At the vdW-DF-cx level, CsScUSe5 in Cmcm, No. 63 shows a near-Fermi-level density of states (DOS, window half-width ≈ 0.4 eV) of 0.750 states/eV per atom, a spin polarisation near the Fermi level of 94.24 % and a largest atomic spin magnetic moment of 1.976 μ_B. According to GGA-PBEsol, a neutral Sn vacancy (site 1 of 4) in Sn4GeSi9 in Cm (42-atom cell) (remark: doubtful: it relaxed to a cell whose proportions differ from the given one's by over 8%) has a near-Fermi-level density of states (DOS, window half-width ≈ 0.4 eV) of 0.168 states/eV per atom. According to GGA-PBEsol, a neutral palladium-on-yttrium antisite defect in YScPd2 in Fm-3m, No. 225 (32 atoms/cell) has a near-Fermi-level density of states (DOS, window half-width ≈ 0.4 eV) of 0.636 states/eV per atom. At the LDA level, TiIrO4 in I4_1md, No. 109 (remark: doubtful: the average over energy may be far from the value at the Fermi level itself, and can even change the other way) shows a near-Fermi-level density of states (DOS, window half-width ≈ 0.4 eV) of 0.433 states/eV per atom. At the r²SCAN level, a hafnium-for-zirconium substitution (site 1 of 2) in ordered Zr0.75Ti0.25N in I4/mmm, No. 139 (dopant: Hf, 8.33%) shows a near-Fermi-level density of states (DOS, window half-width ≈ 0.4 eV) of 0.390 states/eV per atom. According to r2SCAN+SOC, a magnesium-for-aluminum substitution in FeSi-type PtAl (dopant: Mg, 25%) has a near-Fermi-level density of states (DOS, window half-width ≈ 0.4 eV) of 0.350 states/eV per atom. At the r²SCAN level, Cr17SiAl9 in I4mm shows a near-Fermi-level density of states (DOS, window half-width ≈ 0.4 eV) of 0.708 states/eV per atom. At the r²SCAN level, YbRhIn5 in P4/mmm, No. 123 (remark: doubtful: the average over energy may be far from the value at the Fermi level itself, and can even change the other way) shows a near-Fermi-level density of states (DOS, window half-width ≈ 0.4 eV) of 1.323 states/eV per atom. At the HISS level, a neutral Cu vacancy in Ru2NiCu in P2/m (32-atom cell) shows a near-Fermi-level density of states (DOS, window half-width ≈ 0.4 eV) of 0.781 states/eV per atom. At the HSE12s level, Si substituting for As (next to 2 As and 8 V) in V5As3 in C2/c (1 in 12) (remark: doubtful: the average over energy may be far from the value at the Fermi level itself, and can even change the other way) shows a near-Fermi-level density of states (DOS, window half-width ≈ 0.4 eV) of 0.406 states/eV per atom. At the BEEF-vdW level, an arsenic-for-germanium substitution (6-fold site) in CuMn2Ge2 in P2/c, No. 13 (site fraction 1/12) shows a near-Fermi-level density of states (DOS, window half-width ≈ 0.4 eV) of 0.584 states/eV per atom, a spin polarisation near the Fermi level of -9.93 %, a total spin moment m_s of the cell of 20.69 μ_B and a largest atomic spin magnetic moment of 1.961 μ_B. According to rev-vdW-DF2, a neutral boron monovacancy in Mg2Pt6B in Fm-3m, No. 225 (36 atoms/cell) has a near-Fermi-level density of states (DOS, window half-width ≈ 0.4 eV) of 0.623 states/eV per atom. According to LDA, NbMo3S3Se5 in Cm, No. 8 has a near-Fermi-level density of states (DOS, window half-width ≈ 0.4 eV) of 0.338 states/eV per atom. At the N12 level, Zr2Ir2NiCuAl2 in P-4m2 shows a near-Fermi-level density of states (DOS, window half-width ≈ 0.4 eV) of 0.644 states/eV per atom. At the GGA-PBEsol level, a copper-for-zinc substitution in CaMgYZn in F-43m, No. 216 (site fraction 1/8) shows a near-Fermi-level density of states (DOS, window half-width ≈ 0.4 eV) of 0.746 states/eV per atom. At the HISS level, a bismuth-for-silicon substitution (site 5 of 6) in Ti3VSi8 in C2, No. 5 (site fraction 1/24) shows a near-Fermi-level density of states (DOS, window half-width ≈ 0.4 eV) of 0.276 states/eV per atom. According to HSE, a neutral palladium-on-magnesium antisite defect in Mg2PdGa8 in P4/mmm, No. 123 (33 atoms/cell) has a near-Fermi-level density of states (DOS, window half-width ≈ 0.4 eV) of 0.307 states/eV per atom. At the GGA-PBEsol level, a tin-for-indium substitution (site 1 of 4) in RhIn5 in Pmma, No. 51 (site fraction 1/20) shows a near-Fermi-level density of states (DOS, window half-width ≈ 0.4 eV) of 0.349 states/eV per atom. At the r²SCAN level, Ba2Pt3 in C2/c, No. 15 shows a near-Fermi-level density of states (DOS, window half-width ≈ 0.4 eV) of 0.343 states/eV per atom. According to optB86b-vdW, a cadmium-for-palladium substitution (next to 6 Al and 7 Pd) in Pd5Al3 in Pbam, No. 55 (dopant: Cd, 10%) has a near-Fermi-level density of states (DOS, window half-width ≈ 0.4 eV) of 0.354 states/eV per atom. At the HSEsol level, Ti substituting for Zr in Zr2V3Mn in R-3m (1 in 8) shows a near-Fermi-level density of states (DOS, window half-width ≈ 0.4 eV) of 0.786 states/eV per atom. At the rVV10 level, ordered PtS1.25Te0.75 in Pm, No. 6 shows a near-Fermi-level density of states (DOS, window half-width ≈ 0.4 eV) of 0.311 states/eV per atom. At the GGA-PBEsol level, a hafnium-for-lutetium substitution in LuPdSn in P31m, No. 157 (site fraction 1/9) shows a near-Fermi-level density of states (DOS, window half-width ≈ 0.4 eV) of 0.351 states/eV per atom. According to r²SCAN, a neutral palladium monovacancy (site 2 of 2) in Nb12Pd3In in Pmmm, No. 47 (32 atoms/cell) has a near-Fermi-level density of states (DOS, window half-width ≈ 0.4 eV) of 1.044 states/eV per atom.